At the HSE06-D3(BJ)//r2SCAN+rVV10 with a ωB97M-V cluster correction level, the etch step I(g) → I (on the site's own Ge), with the surface's Ge-I parted (the first reaction of I• near the Ge-Si back bond of (*Si)GeI3) on Si(111) with one H on each top Si atom (1.15 nm² slab cell) (remark: r2SCAN+rVV10 missed its lab check on barriers; a barrierless path may exist; another bond may react more easily; its electronic state is in doubt; semilocal DFT tends to lower or remove radicals' barriers) shows an Ea from the adsorbed state of 1.43 eV and a backward reaction barrier of 1.46 eV. According to ωB97M-V with measured sublimation enthalpies and rev-vdW-DF2's formation energy of the solid, the reaction Co(acac)3(g) + 2 SiH4(g) → CoSi2(s) + 2 CH3CCH(g) + 3 CH2CO(g) + 3 CO(g) + 15/2 H2(g) (acac: acetylacetonate) (remark: this method missed its lab check) has a reaction enthalpy at 298 K of 9.13 eV. At the r2SCAN-D4//ωB97X-D3(BJ) level, the gas-phase dissociative ionization e⁻ + MoCp → Mo + Cp⁺ + 2 e⁻ (remark: not checked against measurements) shows a thermodynamic threshold (T = 0 K) of 10.29 eV. According to PBEsol (partly with r2SCAN force constants) + T-matrix and Boltzmann transport, Hf at the In position (Hf_{In}) in bixbyite diindium trioxide (In site with C2 symmetry, charge state +1, free-carrier scattering neglected, defect concentration 1 × 10²⁰ cm⁻³) (remark: the same calculation in r2SCAN missed its lab check on dopants that give free carriers; the defect's scattering is probably a little low) has a κL reduction at 300 K of 4.6 % and an additional thermal resistivity at 300 K of 3.8 m K/kW. According to r2SCAN+rVV10, a free-standing (-111) film of 6 cation layers cut from monoclinic (P21/c) Hf0.5Zr0.5O2 (Hf and Zr in alternate planes, bare, doped with 2 Gd for Hf and 1 O vacancy per 44 Å² cell, dopants in the second cation layer) (remark: not checked against measurements; includes a move of the O vacancy to the surface) has an effective coordination number averaged over Gd sites of 7.15, a ⟨d_bond⟩ of Gd of 2.314 angstrom, a mean QTAIM charge of Gd of 2.12 e, a shortest Gd–Gd distance of 3.66 angstrom, a d_min(Gd–V_O) of 4.54 angstrom and an average change in bond vectors far from the dopants of 0.08 angstrom. At the r2SCAN-D4//PBE0-D3(BJ) level, the gas-phase reaction AsMe2(OEt) → AsMe2 + OEt (remark: not checked against measurements) shows a bond strength as the dissociation enthalpy at T = 298 K of 276.4 kJ mol⁻¹. According to B2GP-PLYP-D3(BJ)//ωB97X-D3(BJ), the gas-phase dissociation SnFBr3 → SnBr3 + F (remark: not checked against measurements) has a D_0 of 4.46 eV. According to PBEsol on r2SCAN geometries, Si at the N position (Si_{N}) in trigonal niobium subnitride (P-31m, no. 162) (energetically preferred inequivalent site, rich-limit μ set by the bulk elements or by vacancies forming spontaneously, secondary compounds excluded) (remark: not checked against measurements) has a dissolution energy of Si from bulk Si (Nb-rich) of 1.60 eV and a dissolution energy of Si from bulk Si (N-rich) of 4.82 eV. According to RPBE//rev-vdW-DF2, the reaction NbI5(g) + 2 SiHCl3(g) + 9/2 H2(g) → NbSi2(s) + 6 HCl(g) + 5 HI(g) (remark: this method missed its lab check, putting depositions too far uphill) has an electronic energy change of the reaction, ΔE of 5.75 eV, a free energy of reaction, ΔGr, at 200 °C and a partial pressure of 1 bar for each gas of 3.17 eV, a free energy of reaction, ΔGr, at 300 °C and a partial pressure of 1 bar for each gas of 2.67 eV and a free energy of reaction, ΔGr, at 400 °C and a partial pressure of 1 bar for each gas of 2.18 eV. According to rev-vdW-DF2//r2SCAN+rVV10, the etch step (*NH)3SiF + CH3F(g) → (*NH)2SiF2 + *NH(CH3) (CH3F breaking the Si-N back bond; NH in place of three of the site's O neighbours) on SiO2(101) (α-cristobalite) with a surface hydroxyl density of 4.9 nm⁻² in the form of single silanols (1.63 nm² slab cell) (remark: r2SCAN+rVV10 missed its lab check on barriers) has an Ea from the adsorbed state of 2.48 eV, a ΔETS (relative to the separated reactants) of 2.15 eV and a backward reaction barrier of 2.57 eV. At the PBEsol level, anatase-phase TiO2 in which tin replaces 5 of the titanium atoms in 8 formula units (single SQS, zero stress, space group P2) (remark: not checked against measurements) shows a minimum Γ-point optical phonon wavenumber (24-atom cell, without LO/TO splitting) of 52 1/cm and a highest optical phonon frequency at q = 0 (24-atom cell, no non-analytical correction) of 775 1/cm. According to r2SCAN with HSE06 band edges, Pd at the Si position (Pd_{Si}) in tetragonal GeSi3 (P-4m2, no. 115) (ordered alloy, Wyckoff position 1c coordinated by 4 Si atoms at 2.36 Å on average) (remark: less sure for a partly filled d or f shell; a charge may not be stable; this method missed its lab check) has a double donor level (+/2+) above Ev of 0.03 eV and a double donor level (+/2+) below Ec of 0.89 eV. According to transition-state theory on optB88-vdW//r2SCAN+rVV10, butylphosphonic acid adsorbed on Cu2O(100) model of the Cu native oxide, with 5.6 bridging OH sites per nm² (in-plane cell area 1.43 nm²) (remark: not checked against measurements) has an Arrhenius activation energy for molecular desorption (250 °C) of 1.52 eV, a log10 of the first-order rate constant for molecular desorption in s⁻¹ at 150 °C of 2.6, a log10 of the first-order rate constant for molecular desorption in s⁻¹ at 250 °C of 6.1, a log10 of the first-order rate constant for molecular desorption in s⁻¹ at 350 °C of 8.4 and a log10 of the first-order rate constant for molecular desorption in s⁻¹ at 450 °C of 10.1. At the r2SCAN-D4//ωB97X-D3(BJ) level, the gas-phase dissociative ionization e⁻ + HfMeCl → HfCl + CH3⁺ + 2 e⁻ (remark: not checked against measurements) shows a thermodynamic threshold (T = 0 K) of 13.25 eV. According to RPBE//rev-vdW-DF2, N2H4 adsorbed on Ir(111) (remark: the same calculation in rev-vdW-DF2 missed its lab check on binding energies) has a harmonic-oscillator adsorption free energy at 10 Pa, 200 °C of 0.57 eV, a harmonic-oscillator adsorption free energy at 10 Pa, 300 °C of 0.83 eV and a harmonic-oscillator adsorption free energy at 10 Pa, 400 °C of 1.09 eV. According to HSE06, O adsorbed on free-standing monolayer 1T-HfS2 (remark: the same atoms are lower as another defect; not checked against measurements) has a formation energy for charge state q = 0, with O2 gas as the source of -0.44 eV. According to r²SCAN, Pca21-phase Hf0.5Zr0.5O2 with yttrium on 6.25% of its cation sites, 1.56% of its O sites vacant to compensate and a further 1.56% vacant without compensation (zero stress, single Hf15Zr15Y2O62 SQS, single domain, axis 1 ∥ long axis, axis 3 ∥ P (fluorite reference)) (remark: not checked against measurements) has an elastic constant C44 of 83 GPa, an elastic constant C55 of 75 GPa and an elastic constant C66 of 112 GPa. According to ωB97M-V//ωB97X-D3(BJ), the gas-phase dissociation AlMe(OH)2⁺ → Al(OH)2 + CH3⁺ (remark: not checked against measurements) has an E_diss at 0 K of 3.68 eV. According to harmonic transition-state theory on RPBE//rev-vdW-DF2, the reaction SiBr4* → SiBr3* + Br* on Si-terminated C54-TiSi2(111) (remark: the reactant is unbound in this method, so this means little) has a lg(k_fwd/s⁻¹) at 200 °C of 6.2, a lg(k_fwd/s⁻¹) at 300 °C of 7.3 and a lg(k_fwd/s⁻¹) at 400 °C of 8.1. According to r2SCAN+rVV10, the reaction P-O + H2 → P-H + H-O of one molecule with one P-O bond in Si28B6P4O75 glass (a borophosphosilicate with Si, B and P in the atomic proportions 14:3:2) (for one 1.56 Å bond taken as typical, with O (linking 1 P and 1 Si at 143°) displaced from the attacked P (4-fold coordinated by O)) (remark: the glass is a bond-switching model; other bonds change too; the highest of 2 saddles; the H passes by way of another atom; a higher saddle may lie on the way) has a zero-point energy correction to the transition-state energy relative to the free gas and the empty glass of 0.12 eV. At the PBEsol + Landauer transport level, the CsCl-type RuAl(110) / about 10 Å of melt-quenched Ta3SiN2 / CsCl-type RuAl(110) junction (the lowest in energy of 3 small samples, listed from the bottom up, close-packed rows parallel) (remark: the same calculation in r2SCAN missed its lab check on sharp joins of pure metals; a learned potential made the glass) shows an areal resistance of 3.95 fΩ m², an average probability of electron reflection of 84.4 % and a Landauer G/A of 0.2135 ×10¹⁵ S/m². According to DD-PBE0, F on O's site in amorphous In-Ga-Zn oxide (In:Ga:Zn = 10:1:1) (at an O site originally bonded to In at 2.08 Å, Zn at 2.09 Å, In at 2.11 Å, In at 2.52 Å, Fermi level at the conduction band minimum, against ½F2 and ½O2) (remark: a learned potential made the glass; not checked against measurements; one site in one model; may include the glass's own relaxation) has a defect formation energy E^f[X^q] for q = +1 of -1.32 eV. At the r²SCAN level, the bound vacancy–oxygen pair in cubic platinum (Fm-3m, no. 225) (O adjacent to 3 Pt) (remark: run without spin, though r2SCAN would give the crystal moments; rough, from a coarse k-mesh) shows a relaxation volume of 1.2 Å^3. According to r2SCAN+rVV10, the etch step *MoI2 + *I → MoI3(g) (the Mo is an adatom, and takes I from the terrace) on Mo(110) with 3.6 I/nm² on the terrace (1.12 nm² slab cell) (remark: not checked against measurements; a higher saddle may lie on the way; another form of the site takes a further ligand with no barrier) has an activation barrier of 0.21 eV and a reverse barrier from the adsorbed products of 0.31 eV.